Q: What does MACE-MPA-0 (machine-learned potential) give for TaNbW<sub>2</sub>C<sub>2</sub> [P3m1]?
A: The atomic volume is 13.1 Å^3/atom.